Formula  Symmetry  System  Method  Result  experiment
OII-hafnium dioxide  -  biaxial ε_∥ = -2.4%, (001) plane  PBEsol  theoretical E_g (direct) 3.223 eV  unstrained HfO2 (phase not stated): smallest direct gap = 5.9 eV
rhombohedral lanthanum aluminum oxide  R-3c  under +2.25% shear between [1-100] and [11-20]  PBEsol+D3(BJ)  strain energy 1.511 meV per atom; stress in shear 2.446 GPa  -